ωB97X-D3(BJ) run on product-complex minimum on the gas-phase potential energy surface for the protolysis TaHF₄ + H₂ → TaH₂F₃ + HF, calculated as a singlet finished: Ta-F distance (bond that the reaction breaks) = 2.47 Å, Ta-F Mayer bond order (bond that the reaction breaks) = 0.19, H-H distance (bond that the reaction breaks) = 2.06 Å, H-H Mayer bond order (bond that the reaction breaks) = 0.00, Ta-H distance (bond that the reaction forms) = 1.77 Å, Ta-H Mayer bond order (bond that the reaction forms) = 0.95